DFT results

## anatase TiO2, Si_i diffusion, charge state +4
DFT-r2SCAN results
3D migration barrier: 1.72 eV

## Mg2Ni3Rh [R-3m], (10-11) surface, ending in half a plane of Ni over Mg
DFT-r2SCAN results
E_surf: 1.8 J m⁻²

## pyrochlore-type Sc2Si2O7, Ce replacing Sc
r²SCAN with HSE06 band edges results
PL band width W(300 K) for hole capture by the 0 state: 0.69 eV

## Cu2P7 [C2/m], S on P's site, site 8j at 0.12 0.34 0.17, in the growth that favours it most
r²SCAN with HSE06 band edges results
formation energy in the +1 charge state with the Fermi level at the valence band maximum: 0.63 eV
formation energy in the 0 charge state with the Fermi level at the valence band maximum: 0.92 eV
formation energy in the -1 charge state with the Fermi level at the valence band maximum: 1.86 eV

## Rb3BP2 [C2/c], (11-1) surface, ending in Rb over P
r²SCAN+rVV10 results
tensile surface stress τ averaged over in-plane directions: 0.2 N/m

## hexagonal La2O3, Hf replacing La complexed with Hf replacing La
DFT-HSE06 results
pair binding energy for EF = Ev + Eg/2 (positive means attraction): 0.19 eV

## ZnSiAsP [Cc], (010) surface, ending in ZnAs over SiP, from the bulk band edges
DFT-r2SCAN results
ionization potential: 5.4 eV

## Ba3HfF10 [Cmcm, No. 63], F interstitial
r²SCAN with HSE06 band edges results
number of unpaired spins in charge state +1: 0.00
number of unpaired spins in charge state 0: 1
number of unpaired spins in charge state -1: 0.00

## K2TeI6 [P21/c, No. 14], H interstitial defect, in the growth that favours it most
r²SCAN+rVV10 with HSE06 band edges results
formation energy for EF in the middle of the band gap: 1.60 eV

## ScRh3Si7 [R-3c, No. 167], dilute solid solution of arsenic
DFT-r2SCAN results
remark: it replaces Si; with a chemical potential of 0.0 eV for the replaced atom
ΔH_sol (elemental solute reference): 1.11 eV

## Cd4Te3Se [Pmm2, No. 25], Te-on-Cd antisite defect, site 1a at 0 0 0, in the growth that favours it most
r²SCAN+rVV10 with HSE06 band edges results
remark: further charges may be stable
formation energy for EF in the middle of the band gap: 1.40 eV

## β-Ga2O3 [C2/m], C on O's site next to Mg on Ga's site
PBE0 results
remark: the host may rearrange around C_O–Mg_Ga(+1); the host may rearrange around C_O(+2)
pair binding energy for (C_O–Mg_Ga)⁺ from C_O²⁺ + Mg_Ga⁻ (positive means attraction): 0.87 eV

## BaS2 [C2/c], self-trapped electron
r²SCAN+rVV10 results
E_trap: 0.87 eV
trap level below the conduction band edge: 1.86 eV
lattice deformation energy: 0.99 eV

## Ba2TeSe [R-3m, No. 166], (21-34) slab, Ba2TeSe-terminated, with Ba2TeSe beneath
r²SCAN+rVV10 results
E_surf: 0.6 J m⁻²

## chalcopyrite MgSiAs2, (101) slab, terminated by half a layer of As, with Mg beneath, from the bulk band edges
DFT-r2SCAN results
ionization potential: 4.8 eV

## CoZr2S4 [Cm, No. 8], (100) slab, terminated by 4 S, with 4 Zr, 4 S and Co beneath, from the bulk band edges
DFT-HSE06 results
ionization potential: 5.6 eV

## K2Co(HPO3)2·2H2O [C2/m], (20-1) surface, ending in K over O, from the bulk band edges
r²SCAN+U results
electron affinity χ: 0.1 eV

## Ca2CrN3 [P-1, No. 2], (110) slab, Ca-terminated, with N beneath, from the bulk band edges
DFT-r2SCAN results
electron affinity χ: 0.9 eV

## BaSi7P10 [P1, No. 1], O replacing P, site 1a at 0.54 0.17 0.91, in the growth that favours it most
r²SCAN with HSE06 band edges results
formation energy for EF in the middle of the band gap: 0.54 eV

## MgGeTeO6 [P-31c, No. 163], N replacing O
r²SCAN with HSE06 band edges results
(3+/2+) CTL above the VBM: 1.02 eV
(3+/2+) CTL below the CBM: 3.71 eV
(0/−) CTL above the VBM: 3.17 eV
(0/−) CTL below the CBM: 1.56 eV

## Ba6Bi3O [Cmc21, No. 36], (010) slab, terminated by 2 Ba, with Ba beneath
r²SCAN+rVV10 results
E_surf: 0.6 J m⁻²

## Ag2Al2Te3S [C2, No. 5], (11-1) slab, AlTe-terminated, with Te beneath and, on the other side, S-terminated, with AgAlTe beneath
r²SCAN+rVV10 results
mean surface energy γ: 0.49 J m⁻²
average tensile surface stress (τ11 + τ22)/2: 0.7 N/m

## Ga3AlO6 [R-3, No. 148], migration of the O vacancy, ion charge: -2, path: the easiest that leads in all three directions
r²SCAN on a learned potential's paths results
3D migration barrier: 1.68 eV

## Ba4HfTi3O12 [I4mm, No. 107], (110) slab, terminated by half a layer of O, with Ba2Ti2O2 beneath, from the bulk band edges
DFT-HSE06 results
ionization potential: 6.8 eV

## MnSnSb2O8 [Cmmm], (010) surface, ending in 2 O over MnSnSb2O4
DFT-r2SCAN results
work function φ: 5.5 eV

## ScVO4 [Cmcm], Si on V's site
r²SCAN with HSE06 band edges results
remark: further charges may be stable
emission linewidth at 300 K for electron capture by the 0 charge state: 0.78 eV

## α-Zr, dilute solid solution of selenium
DFT-r2SCAN results
remark: it replaces Zr
ΔH_sol (elemental solute reference): -1.02 eV
solution energy at the solubility limit: 2.15 eV
volume change: -10.6 Å³ per solute atom
vacancy–solute binding energy at the most strongly binding neighbor site: 0.56 eV

## AgZnGaTe3 [Cm, No. 8], Li replacing Zn
DFT-HSE06 results
(0/−) CTL above the VBM: 0.03 eV
(0/−) CTL below the CBM: 0.94 eV

## Mg2ZnO3 [Cmc21], interstitial H
DFT-HSE06 results
(+/−) CTL above the VBM: 3.89 eV
(+/−) CTL below the CBM: 0.40 eV

## CaCoTe2O8 [Cmmm], (010) surface, ending in 2 O over CaCoTe2O4, from the bulk band edges
DFT-HSE06 results
ionization potential: 7.4 eV

## Ga2GeTe [I-42d, No. 122], Te-on-Ga antisite defect
r²SCAN+rVV10 with HSE06 band edges results
(+/0) CTL above the VBM: 0.17 eV
(+/0) CTL below the CBM: 0.96 eV
(0/−) CTL above the VBM: 0.55 eV
(0/−) CTL below the CBM: 0.58 eV

## GaVO4 [Cmcm, No. 63]
DFT-r2SCAN results
convex hull distance ΔE_hull: 0.0 meV per atom
crystal binding energy relative to isolated atoms: 5.48 eV per atom
volumetric mass density: 4.46 g/cm^3